Task: estimate the r²SCAN+rVV10 result for a van der Waals stack of 3 InSe monolayers in AbbA-BccB-CaaC registry (registry given bottom first, anions in caps, applied E_z = D/ε0 with z pointing up, frozen ions) (remark: not checked against measurements).
Answer: clamped-ion out-of-plane polarizability per unit area over ε_0 (derivative of the potential step with respect to the field) 21.62 Å

Task: estimate the LAK on r²SCAN geometries result for a Ga atom (bonded to 5 O; 3.50 Å from the defect) at interstitial H (charge -1; as H on metal; nearest metals Zn at 1.6 Å, In at 2.1 Å, Zn at 2.1 Å, Ga at 3.0 Å and In at 3.2 Å) in low-density a-InGaZnO4 (ρ = 4.75 g/cm³) (remark: such values missed their lab check; a learned potential made the glass; usually not the lowest form at this charge).
Answer: ⁷¹Ga C_Q 4.7 MHz